{"formula": "wurtzite GaN co-doped with Ca (12.5% of cation sites) and Si (12.5% of cation sites)", "case": "0 GPa, Ga36Ca6Si6N48 quasirandom supercell, single configuration", "xc": "HSE", "remark": "not checked against measurements", "kt^2 [%]": 2.1}
{"formula": "gaseous MgCl(NEt2)⁻", "case": "doublet, anion of: chloro(diethylamido)magnesium", "xc": "ωB97X-D3(BJ)", "q_Hirshfeld(Mg) [e]": 0.07, "q_Hirshfeld(Cl) [e]": -0.50, "Hirshfeld charge of the diethylamido group [e]": -0.57, "Hirshfeld spin population on the Mg atom": 0.85, "Hirshfeld spin population on the Cl atom": 0.05, "Hirshfeld spin population ρs(NEt₂)": 0.10}
{"formula": "MgO (magnesium oxide)", "sg": "Fm-3m", "case": "hydrogen interstitial defect, ground-state configuration along the migration path", "xc": "GGA-PBEsol", "remark": "not checked against measurements", "defect relaxation volume in charge state -1 at EF = E_VBM [Å^3]": 11.3, "defect relaxation volume in charge state -1 at EF = E_CBM [Å^3]": 1.5}
{"formula": "amorphous InGaZnO_x (In/Ga/Zn molar ratio 2/2/1)", "case": "Ga atom (bonded to 4 O; 2.39 Å from the defect) at interstitial H (charge -1; as H on metal; nearest metals Ga at 1.6 Å, Ga at 2.4 Å, Zn at 2.5 Å, Zn at 3.0 Å and In at 3.5 Å)", "xc": "r²SCAN", "remark": "not checked against measurements; a learned potential made the glass; usually not the lowest form at this charge; includes a lasting rearrangement of the glass; without the cell's charged background, about 0.2 eV higher per unit of positive charge; with the core hole its sign may differ", "Ga 1s XPS binding energy shift (initial-state approximation) referenced to the mean of all Ga sites in the defect-free film [eV]": 0.17, "Ga 1s binding energy shift without final-state effects, relative to the same atom in the absence of the defect [eV]": -0.07}
{"formula": "the sublimation Ga2(C2H7N2)2(Me)4(s) → Ga2(C2H7N2)2(Me)4(g) (C2H7N2 has SMILES CN(C)[NH-])", "case": "molecular crystal, space group P-1, 1 formula unit per primitive cell", "xc": "rev-vdW-DF2", "remark": "this method missed its lab check on differences between like compounds; probably too high, as the crystal has no thermal expansion or disorder", "subl. entropy (298 K, 1 bar) [J/(mol K)]": 226}
{"formula": "gas-phase dipolar dissociation e⁻ + YCl3(C2H4) → YCl3⁻ + C2H4⁺ + e⁻", "xc": "r²SCAN-D4//ωB97X-D3(BJ)", "remark": "not checked against measurements", "thermodynamic threshold (T = 0 K) [eV]": 9.39}
{"formula": "GaSb (gallium antimonide)", "sg": "F-43m", "case": "coherent twin boundary with (111) as the twin plane, rotation twin, with 10×10²⁰ mobile holes per cubic centimetre", "xc": "r²SCAN", "expansion normal to the fault plane [Å]": 0.026}
{"formula": "α-cristobalite SiO2(101) with 2.4 OSiMe3 and 2.4 OH per nm²", "case": "surface C atom (bonded to 3 H, and to C of the adsorbate; 1.4 Å below the adsorbate-free surface's top heavy atom) beside reacted HCOOH (turned into C2H5O2 (with CH3 from the slab, on Si)), coverage 0.61 per nm²", "xc": "PBEsol ΔSCF on r²SCAN+rVV10 geometries", "remark": "its lab check passed, but had no case like this; one of several forms of this termination; other products may be lower", "binding energy Eb of the carbon 1s level with respect to the vacuum level of the surface without adsorbates (calibrated to one measured line) [eV]": 289.40}
{"formula": "amorphous InGaZnO_x (In/Ga/Zn molar ratio 3/1/2)", "case": "O atom (bonded to 1 In, 2 Ga and 1 Zn; 2.63 Å from the defect) at interstitial H (charge -1; as H on metal; nearest metals Zn at 1.7 Å, Ga at 1.8 Å, In at 2.6 Å, Ga at 3.2 Å and Zn at 3.2 Å)", "xc": "LAK on r²SCAN geometries", "remark": "such values missed their lab check; a learned potential made the glass; usually not the lowest form at this charge; the sign means little, as η is near 1", "¹⁷O QCC (C_Q) [MHz]": 3.04}
{"formula": "the gas-phase reaction SnH2(OMe2) → SnH2 + Me2O", "xc": "a collision-limit estimate on PBE0-D3(BJ)", "remark": "not checked against measurements", "log10 of the upper-bound first-order rate constant (s⁻¹) in the high-pressure limit at 200 °C": 9.8, "log10 of the upper-bound first-order rate constant (s⁻¹) in the high-pressure limit at 300 °C": 10.9, "log10 of the upper-bound first-order rate constant (s⁻¹) in the high-pressure limit at 400 °C": 11.7}
{"formula": "loss of one CH3CH(CH2)CH3 ligand from Al(CH3CH(CH2)CH3)2(Cp)* to give Al(CH3CH(CH2)CH3)(Cp)* and CH3CH(CH2)CH3* on the Al/Sc termination of Al3Sc(111)", "xc": "rev-vdW-DF2", "length of the breaking Al-C bond in the transition state [Å]": 2.85, "ν_imag of the transition state (magnitude, slab frozen) [cm-1]": 69, "net Bader charge of the adsorbate at the transition state [e]": -1.21, "zero-point energy contribution to the forward activation barrier [eV]": -0.01}
{"formula": "SiH4* dissociation to SiH3* + H* over Si-terminated TiSi(210) (lattice constants b < c < a)", "xc": "RPBE//rev-vdW-DF2", "remark": "not checked against measurements", "energy change of the surface reaction, each species adsorbed on its own [eV]": 0.03}
{"formula": "wurtzite AlN(0001) film sandwiched between two Al(111) electrodes under short-circuit boundary conditions", "case": "8-cation-layer film, fcc Al electrodes strained to the film's lattice, monodomain, sharp interfaces", "xc": "TASK on r²SCAN+rVV10 geometries", "remark": "the same calculation in r2SCAN+rVV10 missed its lab check; an electrode reconstructed; includes any change in the interface's bonding", "switching-induced shift of the electron injection barrier (P away from minus toward the electrode) [eV]": -0.15}
{"formula": "pristine GaN(10-10)", "case": "etch step NF3(g) → 3 F (each on 1 Ga) + N (on 1 N), which frees N2 (NF3 breaking its N-F bond), lateral cell size: 0.99 nm²", "xc": "rev-vdW-DF2//r²SCAN+rVV10", "remark": "not checked against measurements", "adsorption energy of the pre-reaction complex (negative if exothermic) [eV]": -0.28, "reaction energy from separated reactants to product [eV]": -7.63}
{"formula": "amorphous InGaZnO_x (In/Ga/Zn molar ratio 1/1/4)", "case": "O atom (bonded to 2 In and 2 Zn at 1.90 to 2.51 Å), quenched structure 2, no defects", "xc": "HSE06 on r²SCAN geometries", "remark": "such values missed their lab check; a learned potential made the glass; the sign means little, as η is near 1", "¹⁷O QCC (C_Q) [MHz]": -2.76}
{"formula": "amorphous In-Zn oxide (In:Zn = 1:2)", "case": "O atom (bonded to 2 In and 2 Zn; 2.41 Å from the defect) at interstitial H (charge -1; as H on metal; nearest metals Zn at 1.7 Å, Zn at 1.7 Å, Zn at 1.8 Å, Zn at 2.8 Å and In at 3.2 Å)", "xc": "LAK on r²SCAN geometries", "remark": "such values missed their lab check; a learned potential made the glass; it may ionize in a larger cell; usually not the lowest form at this charge", "¹⁷O QCC (C_Q) [MHz]": 2.39}